Calculated properties

Te_S in orthorhombic diantimony trisulfide (Wyckoff 4c, CN = 3 (Sb), d_avg = 2.63 Å) was studied in DD-RSH-CAM (remark: this charge state isn't settled), where its nearest-neighbour distance dNN of Te (neighbour: S), charge +2 equals 2.45 Å, its Δr(Te) from the lattice site, q = +2 equals 0.59 Å, its nearest-neighbour distance dNN of Te (neighbour: Sb), charge 0 equals 2.83 Å, its Δr(Te) from the lattice site, q = 0 equals 0.33 Å, its nearest-neighbour distance dNN of Te (neighbour: Sb), charge -2 equals 2.86 Å and its Δr(Te) from the lattice site, q = -2 equals 0.32 Å.